Computed values

anatase TiO2 with 1 Nd for Ti and 1 Ta for Ti in 8 formula units, lowest arrangement found, stress-free, space group P1, the ideal anatase cell's axes a ≤ b
functional: LDA
remark: the same calculation in r2SCAN+rVV10 missed its lab check; the cell is polar, so this may be a frozen ferroelectric's response
Δε_soft/ε_ion along a: 0.17
relative contribution of the soft mode to the lattice dielectric constant along c: 0.12